FeScIn2O6 in R3 by r2SCAN+U -> net magnetic moment 0.00 μB/atom
La4Ir3 in C2/m, No. 12 by DFT-r2SCAN -> mean interband ε2 from 800 to 2500 nm 23
LaIn2Sn in P4/mmm, No. 123 by DFT-r2SCAN (remark: metallic, and in good metals electrons carry most of the heat) -> bulk over shear modulus 2.13, longitudinal sound speed 3.52 km/s, transverse sound speed 1.89 km/s, mean sound speed 2.11 km/s, Debye temperature 209 K, minimum lattice thermal conductivity 0.45 W/(m K)
CsPbCrCl6 in P312, No. 149 by r2SCAN+U+rVV10 -> sizes of spin moments (with spin-orbit coupling, Cr) 2.74 μB